DFT-LDA gives ordered PuIn0.5Ga0.5 (P4/mmm, no. 123) a volume of 20.8 Å³/atom.